Computed values

Task: estimate the DD-PBE0 on HSE06 geometries result for Cr incorporated on the Ga sublattice (CrGa) in zinc-blende GaAs (space group #216) (charge 0, spin 3/2, about C3v symmetry, nucleus: As with 4 Ga at 2.45 Å, 6.25 Å from the atom with the most spin, mean of 3 alike) (remark: rough, as it's sensitive to the k-mesh).
Answer: C_Q(⁷⁵As) 5.26 MHz